Formula & Method & Remark & Result \\
\hline
BST50 (110) [perovskite (100)] with a LaRh2 (100) overlayer & r2SCAN+rVV10 & - & minimum interfacial distance 2.09 Å; interfacial dipole energy -0.19 eV \\
IrGa on SiGe(001) & DFT (r2SCAN) & - & interfacial energy 0.40 J/m^2 \\
Au(111) on Ta3N5(110) (pseudobrookite structure) & r2SCAN+rVV10 with HSE06 band edges & - & E_c − E_F at the interface 0.63 eV \\
NbCrN on Cd2SeTe(110) & DFT (r2SCAN) & - & interfacial energy 0.25 J/m^2 \\
Na0.5K0.5TaO3/potassium tantalate heterojunction, strained to Na0.5K0.5TaO3 (001) & a dielectric-dependent hybrid + spin-orbit coupling & - & valence band offset (first layer relative to the second layer) 0.005 eV; theoretical band gap of the first layer 3.946 eV; theoretical band gap of the second layer 3.824 eV \\
bilayer with W0.75Mo0.25S2 on top of molybdenum sulfide selenide & r2SCAN+rVV10 with HSE06 band edges & - & conduction band offset (top layer relative to the bottom layer) 0.438 eV \\
zinc silicon arsenide (100) with a Cu6Sn5 (001) overlayer & r2SCAN+rVV10 & this method failed a lab check: work of separation & ideal work of separation 1.10 J/m^2 \\
amorphous La2Sr2O5 on 4H-SiC & r2SCAN with hybrid band edges & a learned potential made the glass; this method failed a lab check: barrier for electrons & CBO (insulator minus the semiconductor) -0.106 eV \\